MgZn3Se4 in P-43m, Ti on Zn's site, an ordered alloy / r²SCAN / distance between Ti and its nearest neighbor Se in the +1 charge state: 2.50 angstrom / off-center displacement of Ti (charge state +1): 0.01 angstrom / distance between Ti and its nearest neighbor Se in the 0 charge state: 2.59 angstrom / off-center displacement of Ti (charge state 0): 0.01 angstrom